Relaxed structures from a DFT study of interstitial N near the interface of SiO2 on Si3N4

They can include metastable forms and reference structures, such as a clean host or a free molecule. Learned potentials proposed many of the starting structures, and made any amorphous part.

A periodic cell (H11N81O75Si97), relaxed in r2SCAN:
264
Lattice="11.3 0 0 0 11.3 0 0.0291 0.0511 25.4063" pbc="T T T"
O 6.299 10.117 0.132
Si 6.857 8.591 0.234
N 1.78 6.434 0.346
Si 3.204 9.704 0.306
O 8.985 5.873 0.365
N 10.71 7.832 0.436
O 10.476 10.547 0.369
Si 9.632 2.217 0.728
O 4.98 5.893 0.786
N 4.174 8.338 0.807
N 1.664 9.24 0.881
O 11.084 2.911 0.971
Si 1.146 1.971 1.083
Si 6.111 4.769 1.081
N 3.773 11.12 1.088
N 8.299 3.066 1.31
Si 3.464 3.786 1.327
Si 5.511 10.887 1.278
Si 9.994 6.58 1.413
N 6.266 1.014 1.623
O 2.558 2.486 1.684
N 5.076 3.482 1.724
N 6.612 7.931 1.818
N 9.263 0.841 1.89
Si 10.611 11.085 1.929
N 11.185 5.465 2.011
Si 1.508 6.085 1.964
Si 7.769 1.569 2.103
N 0.665 0.844 2.257
N 2.689 4.91 2.337
N 7.097 5.251 2.427
Si 5.019 8.386 2.368
Si 1.308 9.146 2.581
Si 5.51 2.132 2.729
Si 8.028 3.867 2.821
N 5.21 10.026 2.794
Si 7.372 6.894 2.949
N 9.13 7.083 2.894
N 10.993 9.73 2.905
Si 3.765 10.992 2.883
H 10.285 9.005 2.979
N 1.465 7.498 3.072
N 7.058 2.524 3.428
Si 10.967 4.567 3.469
H 3.563 6.906 3.46
N 2.411 10.122 3.521
N 4.306 1.233 3.641
N 4.375 7.461 3.677
N 0.862 3.372 3.772
N 9.489 3.789 3.753
Si 0.693 1.638 3.886
Si 2.366 4.195 3.859
H 9.686 1.595 4.235
Si 9.626 6.681 4.529
N 10.511 1.138 4.592
N 11.136 5.965 4.649
N 6.78 7.361 4.57
N 2.4 5.63 4.727
Si 1.327 6.88 4.726
N 1.977 1.077 4.927
N 3.42 3.488 5.003
Si 3.54 1.83 5.125
N 8.381 5.508 5.068
Si 1.95 10.646 5.101
H 7.407 2.42 5.214
Si 5.199 7.176 5.156
Si 9.007 3.994 5.463
N 9.214 7.727 5.835
N 0.459 10.274 5.841
Si 10.415 0.126 5.936
Si 7.737 6.798 5.897
N 8.066 2.668 5.963
Si 3.301 4.966 5.96
N 4.868 5.623 6.012
N 1.846 7.673 6.197
N 3.073 10.153 6.337
H 10.722 5.106 6.435
H 5.583 10.645 6.383
N 9.029 10.551 6.409
N 4.998 8.226 6.572
N 4.255 1.535 6.685
N 10.077 4.373 6.707
Si 3.303 8.499 6.855
Si 9.221 8.905 7.032
Si 4.352 11.132 6.997
N 10.927 0.734 7.418
N 2.296 5.181 7.364
Si 5.79 5.252 7.44
N 6.981 6.542 7.393
Si 0.875 10.765 7.459
Si 7.502 2.459 7.56
N 6.099 3.535 7.677
Si 1.758 6.787 7.734
N 7.595 9.144 7.764
Si 8.018 10.836 7.8
Si 6.262 8.106 7.861
N 6.87 0.846 7.953
Si 4.686 2.57 8.104
N 1.955 0.603 8.171
N 0.57 3.248 8.265
Si 10.218 3.815 8.275
Si 0.62 1.601 8.448
N 3.086 7.67 8.383
N 8.99 2.623 8.476
Si 1.969 4.114 8.637
N 0.952 9.499 8.588
N 4.333 10.858 8.723
N 0.359 6.82 8.765
N 3.289 3.144 8.915
N 4.897 5.544 8.855
Si 10.925 8.428 8.886
N 8.974 11.062 9.218
Si 5.742 0.406 9.267
Si 4.261 7.006 9.453
N 5.574 8.143 9.475
Si 2.764 11.203 9.485
Si 9.49 1.389 9.567
H 5.291 5.009 9.623
N 5.126 1.888 9.729
N 10.113 4.819 9.666
N 1.766 9.809 9.778
N 11.169 1.306 9.982
N 1.69 4.91 10.153
Si 0.163 5.732 10.166
N 6.517 10.65 10.315
H 9.454 4.503 10.364
Si 3.622 2.388 10.466
N 10.803 8.681 10.639
Si 8.11 11.144 10.693
N 2.506 1.085 10.8
Si 5.853 9.153 10.836
N 8.495 1.548 10.946
H 8.715 7.086 10.989
N 3.861 6.511 11.052
Si 1.073 9.229 11.244
Si 0.691 0.886 11.391
Si 2.892 5.077 11.366
N 3.676 3.562 11.738
Si 9.912 7.592 11.672
N 11.099 6.304 11.786
O 7.015 8.759 11.943
N 4.445 9.22 11.894
N 1.952 8.048 12.245
N 0.901 10.639 12.198
Si 3.711 7.695 12.285
N 8.713 10.764 12.269
Si 9.095 1.184 12.488
N 10.793 1.617 12.594
O 2.163 5.464 12.774
O 5.62 4.789 12.932
Si 1.085 6.675 12.872
Si 7.414 9.964 13.008
N 6.074 11.101 13.03
N 9.601 8.217 13.246
Si 4.537 3.598 13.274
Si 4.592 10.282 13.304
H 10.155 9.05 13.428
O 3.225 11.135 13.483
O 8.036 1.679 13.645
O 5.406 2.288 13.595
N 4.616 7.108 13.739
Si 1.668 10.715 13.726
Si 5.991 6.029 13.9
O 7.451 6.795 13.877
Si 6.505 1.182 13.951
Si 0.123 1.885 14.133
O 1.209 3.072 14.184
O 0.801 6.92 14.465
Si 8.431 7.977 14.484
O 0.903 0.535 14.577
O 3.602 3.789 14.632
O 1.524 9.409 14.627
N 7.564 9.465 14.652
N 4.831 9.591 14.896
O 10.266 2.181 15.202
Si 4.486 7.961 15.242
O 6.167 5.223 15.311
Si 2.251 3.295 15.418
Si 1.501 8.025 15.438
O 6.4 0.563 15.466
Si 6.28 10.219 15.628
O 3.02 7.642 15.832
O 9.171 7.773 15.906
O 2.432 1.861 16.218
O 5.598 7.444 16.336
O 1.518 4.35 16.463
Si 6.315 6.018 16.706
Si 10.244 1.98 16.8
O 10.496 5.778 16.815
O 0.783 8.254 16.86
O 0.095 0.949 17.247
O 8.754 1.528 17.16
Si 9.315 6.811 17.199
O 6.165 9.982 17.239
O 7.819 6.161 17.3
Si 1.702 0.886 17.351
Si 0.199 4.655 17.406
O 1.979 10.562 17.471
O 10.573 3.35 17.558
O 5.488 5.152 17.752
Si 1.211 9.248 18.087
O 4.689 2.798 18.358
Si 7.978 1.787 18.546
O 7.288 3.256 18.576
O 9.683 7.524 18.624
Si 5.835 10.775 18.62
O 6.83 0.712 18.727
O 2.264 1.577 18.71
Si 5.809 3.915 18.725
O 11.099 9.717 18.741
O 4.376 0.163 18.75
O 0.577 5.098 18.901
Si 3.829 1.649 19.116
O 2.076 8.374 19.178
Si 9.982 8.846 19.535
O 9.056 1.488 19.707
O 8.556 9.566 19.764
O 6.028 9.829 19.929
O 5.727 4.598 20.181
O 3.815 6.534 20.199
Si 0.722 4.954 20.503
Si 2.488 7.449 20.47
O 3.918 2.105 20.663
O 1.824 3.788 20.722
O 1.298 6.423 20.938
Si 7.366 9.822 20.852
O 10.596 8.729 21.049
Si 4.818 5.589 21.08
Si 8.962 0.972 21.239
O 10.641 4.52 21.295
Si 3.116 3.221 21.512
O 7.66 11.305 21.493
O 10.234 0.045 21.607
O 2.87 8.434 21.712
O 8.942 2.385 22.036
O 3.972 4.523 21.971
O 5.772 6.518 21.971
O 7.268 8.683 22.003
Si 10.831 9.94 22.138
O 1.111 10.241 22.368
Si 10.031 3.52 22.463
O 2.644 2.424 22.814
Si 6.799 7.375 22.869
O 11.267 2.636 22.996
Si 2.177 9.179 22.961
O 8.074 6.449 23.273
O 10.131 9.451 23.509
Si 1.387 2.89 23.688
O 9.325 4.295 23.703
O 1.427 4.574 23.752
O 1.266 8.117 23.792
O 3.655 6.509 24.001
O 3.209 9.802 24.06
Si 8.316 5.329 24.436
N 6.093 7.757 24.384
Si 2.521 5.463 24.578
H 9.544 1.763 24.768
O 1.479 1.834 24.921
O 6.905 4.727 25.017
Si 4.685 7.135 25.127
Si 9.949 9.236 25.097
O 3.337 4.196 25.184
O 8.43 8.839 25.337
Si 1.064 7.957 25.385

A periodic cell (H22N163O150Si194, charge +1), relaxed in HSE06:
529
Lattice="11.3 11.3 0 -11.3 11.3 0 0.0291 0.0511 25.4063" pbc="T T T"
O -5.014 10.143 0.146
O 6.291 10.153 0.133
Si 6.852 8.632 0.225
N 1.771 6.475 0.349
Si -4.445 8.625 0.254
Si -8.094 9.73 0.303
Si 3.203 9.731 0.305
O -0.814 10.593 0.327
O 10.471 10.595 0.339
O -2.303 17.2 0.346
N 1.775 17.774 0.332
O -2.308 5.903 0.378
N -0.597 7.876 0.446
N -0.593 19.177 0.43
Si -1.684 2.269 0.714
Si -1.679 13.557 0.696
O 4.989 5.922 0.775
N -7.124 8.368 0.82
N 4.179 8.368 0.8
O 4.984 17.223 0.803
N 1.664 9.271 0.88
N 1.663 20.573 0.871
O -0.235 2.965 0.96
O -0.229 14.253 0.953
Si 1.135 2.042 1.069
N -7.535 11.149 1.084
N 3.766 11.146 1.09
Si 1.143 13.331 1.065
Si -5.181 16.097 1.066
Si 6.119 16.102 1.094
N -3.02 3.107 1.314
Si 3.465 3.844 1.327
Si -5.804 10.915 1.285
Si 5.498 10.912 1.282
N -3.011 14.4 1.297
Si 3.473 15.137 1.322
Si -1.31 6.627 1.422
Si -1.307 17.92 1.391
N -5.042 12.34 1.622
N 6.258 12.338 1.631
O 2.538 2.558 1.69
O 2.543 13.855 1.69
N -6.224 14.819 1.717
N 5.078 14.816 1.732
N -4.692 7.971 1.846
N 6.611 7.966 1.808
N -2.047 12.178 1.833
Si -0.692 11.133 1.883
Si 10.606 11.14 1.892
N 9.255 12.19 1.858
Si 1.506 17.433 1.947
N -0.117 5.522 2.019
Si 1.504 6.142 1.97
N -0.113 16.815 2
Si -3.536 12.902 2.079
Si 7.759 12.905 2.094
N 0.658 0.9 2.227
N 0.666 12.187 2.217
N 2.701 4.978 2.337
N 2.699 16.273 2.326
Si -6.287 8.426 2.379
Si 5.017 8.415 2.358
N -4.202 16.584 2.415
N -4.212 5.293 2.454
Si 1.288 9.199 2.573
Si 1.289 20.504 2.565
Si -5.794 13.465 2.714
Si 5.503 13.456 2.728
Si -3.288 3.901 2.824
N 5.194 10.05 2.795
N -6.117 10.064 2.806
Si -3.281 15.199 2.804
N -2.175 7.117 2.918
H -1.042 9.064 2.947
N -0.331 9.781 2.858
Si -7.563 11.032 2.873
Si 3.746 11.011 2.881
Si -3.927 18.225 2.927
N -2.17 18.413 2.873
H -1.039 20.361 2.928
N -0.328 21.081 2.863
Si -3.929 6.935 2.974
N 1.452 7.551 3.08
N 1.462 18.847 3.061
H 3.59 6.896 3.444
N -4.241 13.852 3.413
N 7.054 13.85 3.429
Si -0.341 15.914 3.445
Si -0.344 4.631 3.469
N -8.934 10.194 3.509
N 2.369 10.184 3.513
H 3.604 18.192 3.459
N -7.012 12.576 3.62
N 4.296 12.551 3.633
N 0.854 3.439 3.746
N -6.925 7.496 3.699
N 4.376 7.485 3.665
N 0.853 14.722 3.737
N -1.823 15.146 3.743
Si 0.688 1.713 3.834
N -1.833 3.863 3.758
Si 2.359 4.252 3.842
Si 0.691 12.988 3.826
Si 2.357 15.527 3.82
H -1.608 1.791 4.125
H -1.586 13.173 4.111
N -0.826 1.281 4.502
N 6.79 7.376 4.549
N -0.849 12.578 4.455
Si -1.675 18.022 4.502
Si -1.672 6.722 4.551
N -4.513 7.41 4.615
N -0.167 17.299 4.637
N 2.389 5.674 4.73
N -0.164 6.007 4.657
Si 1.319 6.926 4.724
N 2.394 16.95 4.725
Si 1.318 18.198 4.676
N 1.942 12.44 4.904
N -9.356 12.456 4.904
N 3.425 14.806 4.945
N 3.412 3.535 4.983
N -2.896 5.568 5.139
Si 5.21 7.204 5.134
Si -9.421 10.74 5.087
Si 1.876 10.715 5.096
Si 3.511 13.146 5.092
Si -7.787 13.176 5.084
N -2.89 16.858 5.082
Si -6.096 7.18 5.163
H -3.865 13.753 5.178
H 7.376 13.791 5.222
Si -2.291 4.033 5.471
Si -2.286 15.337 5.46
N 0.311 10.405 5.678
N 0.352 21.675 5.717
Si -1.029 11.598 5.781
Si 10.315 11.579 5.817
N -2.083 19.091 5.794
Si -3.544 6.864 5.946
N -2.061 7.779 5.868
N -3.225 14.004 5.943
Si 3.333 16.248 5.904
Si -3.551 18.151 5.884
Si 3.288 4.994 5.952
N 4.847 5.667 6.007
N 8.02 14.046 5.98
N 4.889 16.916 5.967
N 1.836 7.701 6.212
N 3.053 10.147 6.239
N -8.229 10.171 6.225
N 1.828 18.958 6.199
H -5.728 10.637 6.34
N -2.393 10.669 6.282
N 8.907 10.703 6.261
H -0.45 4.991 6.358
H 5.539 10.679 6.423
H -0.58 16.426 6.446
N 5.035 8.276 6.526
N -7.105 12.843 6.649
N -1.126 4.296 6.654
N -6.376 8.168 6.651
N 4.163 12.843 6.682
N -1.209 15.682 6.714
Si 3.333 8.523 6.786
Si -8.049 8.565 6.764
Si -2.081 20.389 6.842
Si -2.024 9.079 6.91
Si -6.969 11.148 6.921
Si 4.263 11.134 6.968
N -0.584 12.14 7.322
N 2.339 16.423 7.346
N -0.54 0.774 7.366
N 2.265 5.167 7.367
N -4.341 6.569 7.42
Si 0.343 10.629 7.383
Si -5.516 16.582 7.412
Si 5.761 16.586 7.426
N -4.317 17.87 7.367
Si 0.374 21.845 7.44
Si -3.825 13.792 7.527
Si 7.459 13.809 7.574
N -5.224 14.854 7.621
Si 1.711 17.956 7.634
Si 1.82 6.79 7.738
N -3.664 9.163 7.734
N 7.643 9.187 7.695
Si -3.332 10.891 7.745
Si 7.965 10.913 7.736
N 6.043 14.874 7.709
Si 6.294 8.146 7.819
Si -5.026 8.134 7.882
N -4.495 12.178 7.891
N 6.782 12.19 7.92
N -0.64 20.494 7.899
N -0.559 9.278 7.961
N 1.622 11.506 8.137
Si 4.673 13.834 8.096
Si -6.606 13.862 8.06
Si -1.026 3.774 8.238
N 0.576 14.463 8.246
N 0.606 3.118 8.26
N 3.157 7.69 8.315
N -9.684 11.426 8.266
Si -1.079 15.081 8.267
Si 0.545 1.454 8.442
Si 0.524 12.792 8.402
N -2.359 2.702 8.499
N -2.376 13.975 8.49
N 2.865 19.136 8.46
Si 1.962 4.054 8.622
N -7.011 10.916 8.642
Si 1.96 15.341 8.63
N 4.203 10.848 8.693
N 4.905 5.547 8.835
N 4.778 16.936 8.775
N 0.394 17.957 8.753
N 0.581 6.945 8.944
N -8.01 14.399 8.86
N 3.275 14.39 8.902
N 1.879 20.118 8.963
Si 0.145 19.614 9.095
N -2.44 11.137 9.191
N 8.871 11.161 9.175
Si -5.586 11.718 9.226
Si 5.653 11.667 9.232
Si 0.235 8.597 9.305
Si 4.295 7.021 9.424
N 5.609 8.155 9.439
Si 2.584 10.967 9.428
N -5.766 8.189 9.485
Si -8.542 11.116 9.476
H 4.998 16.282 9.517
Si 4.247 18.351 9.526
N -1.056 4.834 9.587
Si -1.89 12.728 9.57
Si 9.417 12.75 9.579
H -6.005 16.303 9.595
N 5.089 13.149 9.718
N -6.167 13.2 9.696
N -1.149 16.031 9.704
N 1.685 9.547 9.859
N -0.207 1.265 9.992
N -0.21 12.563 9.963
H -1.898 4.786 10.141
N -8.996 9.557 10.073
N 1.724 4.823 10.158
Si 0.258 5.73 10.203
N 1.717 16.117 10.168
Si 0.195 16.913 10.223
N 6.466 10.648 10.283
N -4.842 10.671 10.31
Si 3.566 13.582 10.431
Si -7.682 13.668 10.417
H -1.855 15.743 10.364
Si -3.245 11.172 10.692
Si 8.045 11.187 10.663
N 2.402 12.291 10.664
N -8.841 12.382 10.693
N -0.174 19.959 10.738
Si 5.872 9.136 10.823
N -0.392 8.676 10.897
Si -5.435 9.167 10.879
H -2.38 18.517 10.858
N 3.871 6.507 11.018
H -2.49 7.024 11.043
N -2.845 12.87 10.973
N 8.446 12.88 10.971
N 3.857 17.77 11.081
Si 2.943 5.043 11.344
Si 0.668 0.876 11.382
Si 0.652 12.153 11.369
Si 2.911 16.288 11.385
Si 1.328 20.492 11.444
Si 1.179 9.208 11.463
N -7.584 14.823 11.708
N 3.675 14.761 11.729
Si -1.231 18.92 11.678
N -0.117 6.246 11.838
Si -1.318 7.527 11.772
N -0.12 17.569 11.814
O 7.062 8.743 11.892
O -4.213 8.758 11.899
N 4.485 9.176 11.899
N -6.781 9.135 11.988
N -10.304 10.659 12.226
N -2.578 10.763 12.242
N 8.721 10.752 12.203
Si 3.783 7.642 12.307
N 0.956 10.674 12.269
Si -7.501 7.611 12.385
N 2.053 8.017 12.394
N 2.073 19.283 12.439
Si -2.204 12.475 12.491
Si 9.098 12.464 12.476
N -0.495 1.582 12.596
N -0.5 12.9 12.589
O 2.251 5.427 12.773
O 2.199 16.68 12.796
Si 1.167 6.62 12.931
O -5.64 16.039 12.93
Si -3.834 9.931 13.012
Si 7.451 9.934 12.973
N -5.191 11.05 13.048
N 6.11 11.062 13.013
O 5.611 16.031 12.957
Si 1.15 17.904 12.951
N -1.623 19.525 13.233
N -1.684 8.156 13.322
Si 4.634 10.241 13.302
Si 4.544 14.82 13.275
Si -6.734 14.856 13.258
Si -6.658 10.227 13.359
H -1.099 20.368 13.444
H -1.104 8.962 13.529
O -8.016 11.097 13.528
O 3.282 11.115 13.505
O -5.878 13.539 13.584
O 5.433 13.531 13.6
N 4.7 7.056 13.729
O -3.25 12.95 13.661
O 8.066 12.93 13.66
N -6.63 7.024 13.803
Si -9.582 10.734 13.781
Si 1.721 10.742 13.788
O -3.775 18.059 13.817
Si -5.269 5.943 13.946
O -3.836 6.748 13.897
Si 6.538 12.435 13.949
Si -5.23 17.28 13.884
Si -4.775 12.446 13.958
Si 0.136 1.887 14.133
Si 0.128 13.178 14.136
O 1.212 3.08 14.185
O 1.187 14.386 14.214
O 0.847 6.888 14.506
Si -2.873 7.929 14.53
O 0.832 18.177 14.524
Si -2.821 19.246 14.45
O 3.623 3.748 14.608
N 7.608 9.429 14.614
O -10.359 11.86 14.592
O 0.95 11.869 14.609
O 3.608 15.019 14.622
N -3.71 9.433 14.657
O 1.527 9.428 14.671
O 1.5 20.718 14.658
N -6.425 9.537 14.934
N 4.883 9.543 14.878
O -1.023 2.167 15.196
Si 4.546 7.915 15.223
O -1.044 13.431 15.193
O -5.069 5.15 15.349
Si -6.767 7.912 15.285
O -5.026 16.496 15.295
Si 2.268 3.294 15.413
Si 1.55 8.023 15.45
Si 2.253 14.58 15.434
O -4.882 11.83 15.47
O 6.436 11.812 15.454
Si 1.527 19.326 15.461
Si -4.983 10.192 15.648
Si 6.324 10.174 15.613
O 3.073 7.626 15.794
O 3.048 18.941 15.833
O -2.108 19.039 15.879
O -2.176 7.743 15.969
O -8.858 13.173 16.229
O 5.654 7.405 16.314
O 2.432 13.165 16.254
O 1.548 4.364 16.449
O -5.659 7.384 16.364
O 1.554 15.662 16.467
Si -4.95 5.958 16.742
Si -4.925 17.288 16.695
Si -1.034 1.986 16.797
O -0.781 5.786 16.837
Si -1.049 13.278 16.795
O -0.762 17.098 16.827
O 0.848 8.234 16.877
O 0.824 19.559 16.884
Si -1.983 6.778 17.25
O 6.187 9.954 17.223
O -2.536 12.84 17.17
O 8.777 12.849 17.163
Si -1.955 18.115 17.2
O 0.114 0.957 17.25
O -5.107 9.969 17.256
O 0.1 12.262 17.273
O -3.44 17.451 17.315
Si 0.234 4.661 17.401
O -3.459 6.091 17.358
Si -9.581 12.198 17.364
Si 1.704 12.188 17.383
Si 0.228 15.96 17.4
O -0.689 3.358 17.533
O -9.302 10.577 17.48
O 1.975 10.568 17.49
O -0.711 14.665 17.506
O -5.778 16.421 17.713
O 5.483 16.416 17.766
Si 1.224 9.246 18.101
Si 1.241 20.563 18.104
O -6.593 14.101 18.383
O 4.702 14.083 18.396
Si 7.994 13.083 18.546
Si -5.446 10.776 18.629
Si 5.86 10.761 18.599
Si -3.307 13.088 18.557
O 7.294 14.542 18.597
O -3.996 14.553 18.598
O -1.604 18.853 18.611
O -1.624 7.502 18.666
O -0.205 9.687 18.729
O 4.405 11.454 18.747
O -4.448 12.007 18.725
O 6.862 11.99 18.689
O -9.012 12.882 18.718
O 2.284 12.858 18.74
Si -5.47 15.217 18.728
O -0.173 21.024 18.749
O -6.9 11.47 18.756
Si 5.82 15.198 18.755
O 0.612 5.085 18.897
O 0.598 16.374 18.899
Si -7.451 12.949 19.132
Si 3.848 12.927 19.14
O 2.094 8.397 19.198
O 2.115 19.695 19.186
Si -1.3 20.164 19.535
Si -1.316 8.838 19.551
O -2.231 12.792 19.715
O 9.065 12.793 19.71
O -2.737 9.561 19.785
O 8.577 9.581 19.769
O -5.259 9.839 19.941
O 6.054 9.829 19.915
O 3.829 6.562 20.208
O -5.55 15.943 20.16
O 5.759 15.915 20.194
O 3.848 17.856 20.217
Si 0.739 4.964 20.501
Si 2.499 7.466 20.481
Si 0.749 16.259 20.499
Si 2.516 18.763 20.473
O 1.838 3.804 20.735
O -7.376 13.405 20.677
O 3.932 13.389 20.684
O 1.85 15.099 20.727
Si 7.382 9.84 20.847
O 1.309 6.435 20.925
Si -3.926 9.836 20.866
O 1.324 17.732 20.913
O -0.689 20.05 21.048
Si 4.838 5.613 21.072
O -0.691 8.745 21.057
Si 4.847 16.902 21.091
Si -2.327 12.285 21.247
Si 8.972 12.289 21.243
O -0.649 4.542 21.285
O -0.637 15.838 21.285
Si 3.135 3.237 21.514
O -3.629 11.319 21.498
O 7.67 11.322 21.488
Si 3.141 14.527 21.513
O -1.062 11.358 21.619
O 10.241 11.365 21.614
O 2.864 8.45 21.725
O 2.877 19.75 21.718
O 4.003 4.534 21.952
O -5.509 6.526 21.994
O 5.783 6.539 21.971
O -4.04 8.708 22.022
O 7.272 8.708 22
O -2.339 13.703 22.032
O 8.957 13.706 22.032
O 3.999 15.827 21.965
Si -0.468 9.953 22.145
Si -0.459 21.26 22.134
O -10.181 10.264 22.362
O 1.107 10.261 22.377
Si -1.266 3.553 22.456
Si -1.259 14.847 22.451
O -8.643 13.764 22.825
O 2.658 13.751 22.82
Si -4.496 7.401 22.886
Si 6.802 7.405 22.862
O -0.026 2.685 23
Si -9.116 9.204 22.956
Si 2.174 9.202 22.966
O -0.021 13.979 22.999
O -3.216 6.49 23.294
O -3.224 17.783 23.269
O -1.185 9.457 23.504
O -1.164 20.771 23.5
Si 1.396 2.945 23.68
O -1.984 4.329 23.692
O 1.437 4.623 23.745
Si 1.402 14.237 23.676
O -1.978 15.629 23.678
O 1.448 15.916 23.74
O 1.258 8.149 23.799
O 1.266 19.45 23.785
O 3.653 6.548 24.007
O 3.669 17.846 24.014
O -8.087 9.821 24.061
O 3.204 9.828 24.063
Si -2.976 5.363 24.445
N -5.197 7.782 24.406
N 6.097 7.791 24.377
Si -2.979 16.658 24.419
Si 2.518 5.51 24.582
Si 2.53 16.803 24.573
H -1.769 13.127 24.73
H 9.52 13.131 24.751
O 1.481 1.901 24.918
O 1.494 13.195 24.915
O -4.386 4.768 25.034
O -4.385 16.056 25.008
Si -6.605 7.164 25.143
Si 4.693 7.167 25.122
Si -1.357 9.272 25.093
Si -1.356 20.578 25.085
O 3.329 4.242 25.188
O 3.342 15.538 25.183
O 8.426 8.887 25.34
Si 1.056 7.995 25.388
O -2.872 8.891 25.376
Si 1.06 19.297 25.373
